Calculated properties

Compound; Space group; Functional; Volume [Å³ per atom]
Zn2Pb; Fd-3m; LDA; 18.8